Q: What does rev-vdW-DF2//r²SCAN+rVV10 give for the reaction PhCOOH → C7H5O2* + H* (by O-H scission, with the H going to the surface's N; PhCOOH = benzoic acid) on clean (100) surface of TiN (1.16 nm² of surface per supercell) (remark: not checked against measurements)?
A: The reaction energy (from the separated reactants to the adsorbed products) is -1.81 eV.

Q: What does r²SCAN+rVV10 give for BCl3 adsorbate on a clean TiSi2(001) substrate (C54 phase) (adsorbed without dissociation, 0.64/nm²) (remark: the thin slab distorts; the surface is metastable, as it has a lower form)?
A: The deformation energy of the surface is 0.28 eV, the deformation energy of the adsorbate is 1.86 eV, the interaction energy of the deformed adsorbate and surface is -4.61 eV, the nonlocal dispersion term of the adsorption energy is -0.41 eV, the zero-point energy change on adsorption is 0.00 eV and the highest harmonic wavenumber of the adsorbate is 744 cm-1.